Calculated properties

Crystal; Symmetry; Method; Cell volume per atom [Å³/atom]
Br₆CsK₂Tl; R3, rhombohedral; r2SCAN+rVV10; 39.5
BrF₂Hg₂; P-1, triclinic; r2SCAN+rVV10; 20.2
Ni₂Sc₆Sn; Immm, orthorhombic; r²SCAN; 20.5
CdNa₂S₄Si; I-4, tetragonal; r²SCAN; 24.1